First-principles data

tetragonal Ga5As4Sb (space group I-4, No. 82), (100) surface plane, thickness t = 13.6 Å by PET-OMat-S+D3(BJ) (machine-learned potential) -> surface energy σ 0.97 J m-2
Y2TeSe (space group P4mm), neutral Se-on-Te antisite, 32-atom cell, from the pure elements by PET-OMAD-S (machine-learned potential) (remark: doubtful) -> formation energy E_f -1.07 eV